DFT results

compound & symmetry & method & net magnetization [μ_B/atom] \\
\hline
Mg3Zn12SiSe16 & I-4m2 & r²SCANh & 0.00 \\